## free-standing wurtzite (P6_3mc) ZnO(0001) slab with 6 cation layers, 2×2 cell, with 4 × (Cl⁻ added on the positive face and H⁺ added on the negative face) per 36 Å² cell
r2SCAN+rVV10 results
remark: not checked against measurements
average Bader charge per cation in cation layer 1 from the P+ surface: 1.26 e
average Bader charge per cation in cation layer 2 from the P+ surface: 1.27 e
average Bader charge per cation in cation layer 3 from the P+ surface: 1.27 e
average Bader charge per cation in cation layer 4 from the P+ surface: 1.27 e
average Bader charge per cation in cation layer 5 from the P+ surface: 1.27 e
average Bader charge per cation in cation layer 6 from the P+ surface: 0.97 e

## freestanding Hf₀.₅Zr₀.₅O₂ membrane with (011) faces and 8 cation layers, derived from the polar oIII polymorph (Pca2_1), polar axis c, Hf and Zr in alternate planes, at +1.5% biaxial strain, bare
r2SCAN+rVV10 results
remark: not checked against measurements; it may have no barrier to the lower form; only metastable
average Bader charge per cation in cation layer 1 from the P+ surface: 2.57 e
average Bader charge per cation in cation layer 2 from the P+ surface: 2.65 e
average Bader charge per cation in cation layer 3 from the P+ surface: 2.67 e
average Bader charge per cation in cation layer 4 from the P+ surface: 2.67 e
average Bader charge per cation in cation layer 5 from the P+ surface: 2.67 e
average Bader charge per cation in cation layer 6 from the P+ surface: 2.67 e

## substrate-free cubic CeO₂ film (Fm-3m fluorite phase, (100) orientation, 6 cation layers), with 1 × (O replaced by NH) on each face per 29 Å² cell
r2SCAN+rVV10 results
remark: not checked against measurements
average cation Bader charge in cation layer 1 from the surface (averaged over both surfaces): 2.28 e
average cation Bader charge in cation layer 2 from the surface (averaged over both surfaces): 2.38 e
average cation Bader charge in cation layer 3 from the surface (averaged over both surfaces): 2.38 e